{"compound": "breaking of the silicon–oxygen bond of Si(OSiH₃)₂(OH)-OSiH₃, a cluster mimicking SiO₂, by the F⁻ anion with the NH₄⁺ cation in water", "system": "3 further explicit waters, etchant at 1 mol/L, its parts already together, associative path", "method": "ωB97M-V/SMD//B3LYP-D4", "remark": "this method missed its lab check", "free energy of the pre-reaction complex with respect to the isolated reactants at 25 °C [kJ mol⁻¹]": 19.1, "ΔG_TS1 relative to the sum of the isolated reactants (Si–F bond making, T = 25 °C) [kJ mol⁻¹]": 39.4, "ΔGIM relative to the sum of the isolated reactants (adduct intermediate, T = 25 °C) [kJ mol⁻¹]": 24.9, "Gibbs energy of the Si–O cleavage transition state (TS2) at 25 °C measured from the reactants at infinite separation [kJ mol⁻¹]": 70.2, "Gibbs free energy of the product complex relative to the separated reactants at 25 °C [kJ mol⁻¹]": 26.9}
{"compound": "unsupported (100) nanosheet comprising 6 cationic layers of antipolar Pbca-HfO₂", "system": "indexed on a 10.0 × 5.2 × 5.0 Å cell, with 4 H2O taken up on each face per 26 Å² cell", "method": "PBEsol on r²SCAN+rVV10 geometries", "remark": "not checked against measurements; some molecules are loosely bound and turn easily; sensitive to the arrangement of H", "absolute electrostatic potential energy difference between the vacuum regions on either side of the slab [eV]": 0.01}
{"compound": "thermal ALD of Rh on Rh(111) using Rh(CH₂CHCH₂)₃ and HCHO", "system": "doses: 10 Pa for 2 s then 100 Pa for 10 s, with 5 s purges", "method": "a mean-field microkinetic model on RPBE//rev-vdW-DF2 (worse than guessing on published processes)", "remark": "this model missed its lab check; the model has no sink for the precursor's carbon, so any that stays limits growth; no growth of Rh; that may be false, as this functional puts deposition too far uphill", "net Rh GPC at 100 °C [atoms/nm²]": 0.00, "net Rh GPC at 200 °C [atoms/nm²]": 0.00, "net Rh GPC at 300 °C [atoms/nm²]": 0.00, "net Rh GPC at 400 °C [atoms/nm²]": 0.00}
{"compound": "a-InGaO (In:Ga = 1:2)", "system": "Ga atom (bonded to 5 O; 3.64 Å from the defect) at an O vacancy (charge 0; the missing O was bonded to 4 Ga; nearest metals Ga at 1.8 Å, Ga at 2.1 Å, Ga at 2.3 Å, Ga at 2.3 Å and Ga at 3.2 Å)", "method": "HSE06 on r²SCAN geometries", "remark": "such values missed their lab check; a learned potential made the glass", "C_Q(⁷¹Ga) [MHz]": -16.4}
{"compound": "Si monovacancy in the vicinity of the Si₀.₇₅Ge₀.₂₅(001)/SiO₂ interface with Si₀.₇₅Ge₀.₂₅ biaxially strained to the Si lattice parameter", "system": "3.3 Å into the Si0.75Ge0.25 from interface 2, at a site bonded to 1 Ge + 3 Si", "method": "HSE06 hybrid DFT", "remark": "one site in one model; the defect moves or rebonds away from this site", "total spin magnetic moment (q = +2) [μ_B]": 0.00, "d_min(Si-Ge) across the vacancy, q = +2 [angstrom]": 2.38}
{"compound": "amorphous SiO2 with 4.1 Si-CH3 per nm²", "system": "C atom (in C6H10; bonded to 2 H and 2 C; one of 2 alike) of reacted 3-hexyne (turned into C7H13 (with CH3 from the slab, on Si)), coverage 0.69 per nm²", "method": "r²SCAN ΔSCF on r²SCAN+rVV10 geometries", "remark": "not checked against measurements; one small patch, and a learned potential made the glass; other products may be lower", "core-level C 1s binding-energy shift (relative to C bonded to 2 H and 2 C in gaseous hexyne) [eV]": -1.86, "initial-state part of the C 1s shift (relative to C bonded to 2 H and 2 C in gaseous hexyne) [eV]": -0.72, "final-state (screening) part of the C 1s shift (relative to C bonded to 2 H and 2 C in gaseous hexyne) [eV]": -1.14}
{"compound": "transformation of SiH₃F plus H₂O₂ into H₂O plus SiH₂F(OH) under aqueous conditions", "system": "undissociated molecules at 1 mol/L in pure water, no explicit solvent", "method": "PBE0-D3(BJ)/SMD//B3LYP-D4", "remark": "checked against only a few measurements", "ΔG_rxn at 25 °C [kJ mol⁻¹]": -437.0}
{"compound": "HfF4(100) with one added HfF4 unit", "system": "reaction Hf* + 4 F* + SiBr4(g) → HfF3Br(g) + SiFBr3(g) at the added Hf atom (originally bonded to 6 F), 1.52 nm² cell", "method": "rev-vdW-DF2//r²SCAN+rVV10", "remark": "r2SCAN+rVV10 missed its lab check on which materials etch", "net reaction energy per atom removed [eV]": 1.12}